Calculated properties

Mn₃Cu₃Sn₂ (P6̄m2, #187), (1,1) superlattice by DFT-PBE -> magnetic moment per atom 0.99 Bohr magnetons per atom
NbS₂, isolated sheet, bilayer, parallel stacking, S over Nb by PBE+D3(BJ) -> electronic DOS in a window of about ±0.2 eV centered on the Fermi energy 0.848 states/eV per atom, bilayer binding energy 0.523 J/m2
zinc-blende AlP by B3PW91 -> calculated band gap 2.86 eV; vs measured: band gap = 2.45 eV (300 K)
Nb₂HfCN₂ (I4/mmm, #139) by PET-OMat-S (machine-learned potential) -> average volume per atom 11.5 Å^3/atom
W2CrMoN4 (P-6m2), 2 + 2 superlattice by DFT-PBEsol -> calculated band gap 0.00 eV
Pb₄GeCSn₂ (P4̄m2, #115), (2,2) superlattice by DFT (LDA) (remark: doubtful: it relaxed to a cell whose proportions differ from the given one's by over 8%) -> formation energy from the elements 0.65 eV per atom
Ti₆AlInC₂ (P4/mmm, #123), (1,1) superlattice by DFT (LDA) -> electronic DOS in a window of about ±0.4 eV centered on the Fermi energy 0.696 states/eV per atom
CaLaBi (Cmm2, #35), (2,2) superlattice by PET-OMAD-S (machine-learned potential) -> average volume per atom 32.9 Å^3/atom